{"formula": "Si dangling bond (Si₂Ge back-bonds) near the interface of HfO2/SiO2 with Si0.5Ge0.5(001) strained to the Si lattice", "case": "0.6 Å from interface 1 into the Si0.5Ge0.5, whose upper (001) face abuts SiO2", "xc": "TASK", "remark": "one site in one model; one charge is only metastable; the same calculation in HSE06 failed its lab check on Si and SiC", "+1/0 trap level above the Si0.5Ge0.5 valence band edge [eV]": -0.55}